Simulation summary

## the gas-phase reaction MoCl5(NH3) → MoCl5 + NH3
a collision-limit estimate on ωB97M(2)//PBE0-D3(BJ) results
remark: not checked against measurements
log10 k∞ (s⁻¹), upper bound, 200 °C: 5.6
log10 k∞ (s⁻¹), upper bound, 300 °C: 7.7
log10 k∞ (s⁻¹), upper bound, 400 °C: 9.1

## reaction Ru(EtCp)(dmpd)* → Ru(dmpd)* + (EtCp)* on Ru(0001) precovered with 7.5 NH per nm², 1.59 nm² cell, dmpd: 2,4-dimethylpentadienyl
optB88-vdW//rev-vdW-DF2 results
remark: the same calculation in rev-vdW-DF2 missed its lab check on clean surfaces' barriers; the layer has a lower arrangement that the search missed; DFT didn't follow the whole path; it binds differently on the clean surface; the clean surface's value is doubtful
TS energy shift, covered minus clean surface, gas-referenced: 1.08 eV

## AlI3* on Al/Ir-terminated IrAl(110) precovered with 3.9 Al*/nm², 1.02 nm² surface supercell
RPBE//rev-vdW-DF2 results
remark: the same calculation in rev-vdW-DF2 missed its lab check on clean surfaces; it may split as it lands
surface binding energy of the adsorbate, Eb (negative if bound): -1.81 eV
coverage-induced change in adsorption energy from the clean surface (positive if weaker): 0.15 eV

## amorphous oxide of In and Zn in the atomic ratio 1:3, Zn atom (bonded to 4 O; 3.64 Å from the defect) at an O vacancy (charge +2; the missing O was bonded to 4 Zn; nearest metals Zn at 1.9 Å, Zn at 2.1 Å, Zn at 2.4 Å, Zn at 2.9 Å and Zn at 2.9 Å)
LAK on r2SCAN geometries results
remark: such values missed their lab check; a learned potential made the glass
⁶⁷Zn C_Q: -19.3 MHz